Calculated properties

an isolated pair of neutral H and Ru atoms, lowest electronic state found, spin-unrestricted; scalar-relativistic MP2 (remark: unlike r2SCAN's); net number of unpaired spins (0.25 Å apart) 1
Tc–Bi pair (neutral atoms, isolated), lowest-lying state found, unrestricted orbitals; scalar-relativistic PBE0 (remark: unlike r2SCAN's); net number of unpaired spins (0.5 Å apart) 2; net number of unpaired spins (1 Å apart) 0.00; net number of unpaired spins (1.5 Å apart) 0.00; net number of unpaired spins (2.2 Å apart) 2
Ti–Se pair (neutral atoms, isolated), lowest-lying state found, unrestricted orbitals; scalar-relativistic r²SCAN; net number of unpaired spins (0.6 Å apart) 0.00; net number of unpaired spins (0.7 Å apart) 0.00; net number of unpaired spins (0.8 Å apart) 0.00; net number of unpaired spins (0.9 Å apart) 0.00; net number of unpaired spins (1 Å apart) 2; net number of unpaired spins (1.1 Å apart) 4
Ti–Y pair (neutral atoms, isolated), lowest-lying state found, unrestricted orbitals; scalar-relativistic Hartree-Fock (remark: unlike r2SCAN's); net number of unpaired spins (1.5 Å apart) 5; net number of unpaired spins (1.6 Å apart) 5; net number of unpaired spins (1.8 Å apart) 5; net number of unpaired spins (2.2 Å apart) 3